formula & symmetry & case & functional & remark & result \\
\hline
rhombohedral AlInS$_{3}$ & R32, rhombohedral & - & TASK & - & average electron effective mass 0.48 m_0 \\
trigonal K$_{2}$NaI$_{3}$ & P$\bar{3}$m1, trigonal & - & PET-OMat-S (machine-learned potential) & - & G$_{H}$ 6.30 GPa; modulus of elasticity (Hill average) 16.00 GPa; single-crystal elastic constant C11 18.48 GPa; single-crystal elastic constant C12 7.29 GPa; single-crystal elastic constant C13 8.29 GPa; single-crystal elastic constant C33 19.24 GPa \\
tellurobismuthite (bismuth telluride) & - & -3.6% uniaxial strain along [1-100], other dimensions held & HSE06+D3 & - & lowest optical phonon frequency at Γ (imaginary shown as negative) 39.58 cm⁻¹ \\
monoclinic InLi$_{5}$O$_{4}$ & P2/m, monoclinic & - & HSE06 & - & average volume per atom 9 Å³/atom \\
gamma′-Co$_{3}$Nb & - & - & r2SCAN & - & electronic density of states near the Fermi level (within about 0.2 eV) 0.733 states/eV per atom; mean Fermi velocity ⟨v$_{F}$⟩ 3.066 10⁵ m/s \\
trigonal TlCdCsCl$_{6}$ & P312, trigonal & +1.5% biaxial strain in the (0001) plane & PBEsol & - & static k value 7 \\
tetragonal AgMnSc$_{2}$C & P4/mmm, tetragonal & +1.5% uniaxial strain along [001] & r2SCAN+rVV10 & - & magnetic moment 0.0 μB per atom \\
trigonal Ta$_{2}$CN & P3m1, trigonal & -1% biaxial strain in the (0001) plane & r2SCAN & - & average volume per atom 13 Å³/atom \\
cubic BiTlMg & F$\bar{4}$3m, cubic & - & HSE06 & - & average electron effective mass 0.17 m_0 \\
tetragonal NiK$_{2}$Br$_{5}$ & I4mm, tetragonal & - & PBEsol+DMFT & - & largest paramagnetic-state d-shell local moment at long times 1.042 Bohr magnetons; highest instantaneous on-site magnetic moment of the d electrons 1.405 Bohr magnetons \\
tetragonal Ag$_{5}$Sc & P4/mmm, tetragonal & - & PET-OMat-S (machine-learned potential) & without LO-TO splitting & highest Γ-point phonon frequency 189 cm⁻¹ \\
trigonal Cs$_{2}$SnF$_{6}$ (cesium hexafluorostannate) & P$\bar{3}$m1, trigonal & - & r2SCAN & - & lowest optical phonon frequency at Γ (imaginary shown as negative) 56.40 cm⁻¹; one-third of the trace of the high-frequency dielectric tensor 2.205; static refractive index n(0) averaged over directions 1.485; birefringence (n$_{e}$ − n$_{o}$) -0.021 \\
CsGaSe2 & C2/c & at 1.5 GPa & LDA & - & average volume per atom 29 Å³/atom \\
tetragonal ordered LuW$_{0.5}$Mo$_{0.5}$ & P4mm, tetragonal & - & PET-OMat-S (machine-learned potential) & - & single-crystal elastic constant C44 19.98 GPa; Poisson's ratio (Voigt–Reuss–Hill average) 0.306; longitudinal acoustic velocity (polycrystalline average) 3.130 km s⁻¹; aggregate shear-wave velocity V$_{S}$ 1.656 km s⁻¹; Debye temperature from elastic constants 197.1 K \\
rhombohedral InYKCsCl$_{6}$ & R3, rhombohedral & - & PBEsol & - & single-crystal elastic constant C33 16.55 GPa; single-crystal elastic constant C44 4.71 GPa; Poisson's ratio (Voigt–Reuss–Hill average) 0.377; longitudinal acoustic velocity (polycrystalline average) 2.748 km s⁻¹; aggregate shear-wave velocity V$_{S}$ 1.220 km s⁻¹; Debye temperature from elastic constants 127.6 K \\
Mo2P3 & P-6m2 & - & PBEsol+DMFT & - & largest paramagnetic-state d-shell local moment at long times 0.084 Bohr magnetons; highest instantaneous on-site magnetic moment of the d electrons 1.728 Bohr magnetons; quasiparticle mass renormalization 1.082 \\